Simulation summary

We ran r2SCAN on NaRh(CO3)2 [R-3] and found that its energy separation between the two highest valence bands is 0.21 eV. When orthorhombic RbTl2MgF5 (rubidium thallium magnesium fluoride) [Immm] is calculated with r2SCAN, the energy separation between the two highest valence bands is 0.01 eV. When orthorhombic NbPOCl8 [Pnma] is calculated with r2SCAN+rVV10, the energy separation between the two highest valence bands is 0.00 eV. We ran r2SCAN+rVV10 on orthorhombic ordered Sr0.75Ca0.25S [Cmmm] and found that its energy separation between the two highest valence bands is 0.00 eV. When triclinic CsH3Se2O6 [P1] is calculated with r2SCAN, the energy separation between the two highest valence bands is 0.24 eV. We ran r2SCAN+rVV10 on monoclinic K3LaTb2Se6 (potassium lanthanum terbium selenide) [C2/m] and found that its energy separation between the two highest valence bands is 0.00 eV. When monoclinic PbCsAsO4 [P2_1/m] is calculated with r2SCAN, the energy separation between the two highest valence bands is 0.02 eV. We ran r2SCAN on tetragonal ordered Sr0.25Ca0.75S [P4/mmm] and found that its energy separation between the two highest valence bands is 0.00 eV. When triclinic RbTiSe3 (rubidium titanium selenide) [P-1] is calculated with r2SCAN+rVV10, the energy separation between the two highest valence bands is 0.32 eV. When orthorhombic LaAuO3 (lanthanum gold oxide) [Pbcm] is calculated with r2SCAN, the energy separation between the two highest valence bands is 0.01 eV. We ran r2SCAN on Mg2CdAs2 [P3m1] and found that its energy separation between the two highest valence bands is 0.04 eV. When monoclinic C6H22B10Ge2 [P2/c] is calculated with r2SCAN+rVV10, the energy separation between the two highest valence bands is 0.00 eV. We ran r2SCAN on elpasolite-type AlNaRb2F6 and found that its energy separation between the two highest valence bands is 0.00 eV. We ran r2SCAN on monoclinic K3Dy2TmO6 (potassium dysprosium thulium oxide) [C2/m] and found that its energy separation between the two highest valence bands is 0.00 eV. When triclinic C3H6K2N10O4 [P-1] is calculated with r2SCAN+rVV10, the energy separation between the two highest valence bands is 0.11 eV. When Pr2Cu2O2TeSe [P4mm] is calculated with r2SCAN, the energy separation between the two highest valence bands is 0.00 eV. We ran r2SCAN+rVV10 on rhombohedral Ba3TbInS6 (barium terbium indium sulfide) [R-3c] and found that its energy separation between the two highest valence bands is 0.00 eV. When trigonal KYMgCl6 (potassium yttrium magnesium chloride) [P-31c] is calculated with r2SCAN+rVV10, the energy separation between the two highest valence bands is 0.00 eV. When YAB (yttrium aluminium borate) [R32] is calculated with r2SCAN, the energy separation between the two highest valence bands is 0.02 eV. When tetragonal ordered Mg0.5Zn0.5O [I-42d] is calculated with r2SCAN, the energy separation between the two highest valence bands is 0.00 eV. When orthorhombic thallium(I) tetrachloroaluminate [Pnma] is calculated with r2SCAN+rVV10, the energy separation between the two highest valence bands is 0.00 eV. When YPaGe2O8 [I-4m2] is calculated with r2SCAN, the energy separation between the two highest valence bands is 0.00 eV. When Li4Ba2SrAs4 [Immm] is calculated with r2SCAN, the energy separation between the two highest valence bands is 0.45 eV. When VO2F [P1] is calculated with r2SCAN, the energy separation between the two highest valence bands is 0.13 eV. When monoclinic Cs3TbDy2Se6 (cesium terbium dysprosium selenide) [C2/m] is calculated with r2SCAN+rVV10, the energy separation between the two highest valence bands is 0.00 eV. We ran r2SCAN on rhombohedral Li6NaSbO6 [R-3m] and found that its energy separation between the two highest valence bands is 0.37 eV. We ran r2SCAN+rVV10 on monoclinic C5H11N [P2_1/c] and found that its energy separation between the two highest valence bands is 0.00 eV. When monoclinic AgMgGaTe3 (silver magnesium gallium telluride) [Cm] is calculated with r2SCAN+rVV10, the energy separation between the two highest valence bands is 0.44 eV. When monoclinic In2Li2TeS3 [C2] is calculated with r2SCAN+rVV10, the energy separation between the two highest valence bands is 0.15 eV. We ran r2SCAN+rVV10 on La4As2S9 [Pbcn] and found that its energy separation between the two highest valence bands is 0.00 eV. We ran r2SCAN on monoclinic Lu2WO6 (lutetium tungsten oxide) [C2/c] and found that its energy separation between the two highest valence bands is 0.20 eV. When CuInSb2Se5 [Cmc21] is calculated with r2SCAN+rVV10, the energy separation between the two highest valence bands is 0.14 eV.